Calculated properties

InGaZnO₄ (IGZO) (space group No. 10), substitutional Al impurity at the Zn site, Ga and Zn ordered in rows, charge +1, Cs symmetry, local vibrational mode: the 2nd highest of 2 by DFT-r2SCAN (remark: may lie within the host's longitudinal optical band) -> share of the mode's kinetic energy (on an O 1.79 Å from the defect's Al, the higher in share of 2 such) 0.32, share of the mode's kinetic energy (on an O 1.79 Å from the defect's Al, the lower in share of 2 such) 0.23, share of the mode's kinetic energy (on the defect's Al) 0.20, share of the mode's kinetic energy (on an O 1.84 Å from the defect's Al) 0.02, share of the mode's kinetic energy (on an O 1.82 Å from the defect's Al) 0.02
beta-silicon nitride (space group No. 176), complex of a substitutional Ti impurity at the Si site and a H interstitial defect, charge -1, Cs symmetry, local vibrational mode: the 7th highest of 8, mostly of atoms other than the defect's H, in a phonon gap by DFT-r2SCAN -> share of the mode's kinetic energy (on a Si 1.78 Å from the defect's H, the lower in share of 2 such) 0.04, share of the mode's kinetic energy (on a Ti 1.73 Å from the defect's H) 0.03